First-principles data

According to LC-ωPBE, SnZrRa<sub>2</sub>O<sub>6</sub> [Fm-3m] has a calculated minimum direct band gap of 11.24 eV.